{"compound": "NiSi", "system": "(001) film, about 11 Å thick, with Pd for the outermost Ni", "method": "DFT (PBEsol)", "work function φ [eV]": 4.6}